Calculated properties

The band of the bend of OH bonded to two Hf (the highest in wavenumber of 3 such; one mode per cell) at the reacting site after the step N-H* + HfCl4 → N-HfCl3* + HCl on aminated monoclinic HfO2(001) with 3.8 bridging NH2 and 3.8 bridging OH per square nanometre (lateral cell size 1.1 nm²) was studied in PBEsol (remark: not checked against measurements; the product may have lower forms; rough, from few k-points), where its infrared intensity (per cell, summed over both in-plane directions) equals 130 km/mol.
Within PBEsol, the band of the umbrella of CH3 bonded to C (6 modes per cell) at the reacting site after the step Si-H* + Mo(NtBu)2(NMe2)2 → Si-Mo(NtBu)2(NMe2)* + HNMe2 on H-terminated Si(100)-(2×1) (one H per dimer atom) (lateral cell size 1.2 nm²) (remark: not checked against measurements; the product may have lower forms; rough, from few k-points) is found to have an infrared intensity (per cell, summed over both in-plane directions) of 50 km/mol.
Within PBEsol, the band of the torsion of OH bonded to Si (one mode per cell) at the reacting site after the step O-H* + SiMe3(NMe2) → O-SiMe3* + HNMe2 on α-quartz SiO2(0001) with 9.7 geminal silanols per nm² (1.4 nm² cell) (remark: not checked against measurements; the product may have lower forms; less sure, as it couples to atoms that were held; rough, from few k-points) is found to have an infrared intensity (per cell, summed over both in-plane directions) of 43 km/mol.
Within r2SCAN+rVV10, the band of the bend of OH bonded to three Y (the lower in wavenumber of 2 such; one mode per cell) at the reacting site after the step O-H* + MoO2Cl2 → O-MoO2Cl* + HCl on hydroxylated bixbyite Y2O3(111), with 3.1 bridging OH per nm² (1.9 nm² cell) (remark: not checked against measurements; the product may have lower forms) is found to have an infrared intensity (per cell, field normal to the surface) of 1.1 km/mol.